Compound; Case; Theory; Remark; Cell parameter a [Å]; Unit cell parameter b [Å]; Unit-cell dimension c [Å]; Cell volume per formula unit [Å³]; Maximum absolute deviation of the lattice angles α, β, γ from 90° [degrees]
TiO2 with a rutile-type crystal structure; P21/c film in (101) orientation, in-plane lattice locked to RuO2, ideal rutile coordinate system; DFT-PBEsol; not checked against measurements; 4.614; 4.466; 2.951; 30.41; 1.0